First-principles data

monoclinic Cu2Al2Te3S in C2, (101) surface plane / r²SCAN+rVV10 / E_surf 0.6 J/m^2
monoclinic BaErAgS3 in C2/m, (11-2) surface plane / r²SCAN / E_surf 0.6 J/m^2
tetragonal SrAg2Au4 in I4/mmm, (112) surface plane / r²SCAN / E_surf 0.8 J/m^2
monoclinic Ce2CoSi2 in C2/m, (11-3) surface plane / r²SCAN / E_surf 1.1 J/m^2